Simulation summary

## 3C-SiC (F-43m, cubic), vacancy–B complex (V(Si)–B(Si)), 3C polytype, charge -1, spin 1, about Cs symmetry, nucleus: Si with 4 C at 1.84 to 1.90 Å, 1.84 Å from the atom with the most spin
DD-PBE0 on HSE06 geometries results
remark: the ground state is unsure; may be spin-contaminated; the isotropic part lacks core polarization
²⁹Si Fermi contact term: 13.6 MHz
axial spin-dipolar term b of the ²⁹Si A-tensor (A∥ = a_iso + 2b): 0.18 MHz